Calculated properties

Formula  Case  Method  Remark  Magnetic moment of the Mn solute [μB]
Mn_Co at the Σ3 (112)[1-10] STGB in fluorite-type CoSi2  boundary loaded with 2.89 solute atoms per nm²  DFT-PBEsol  the solute changed the boundary's structure  1.88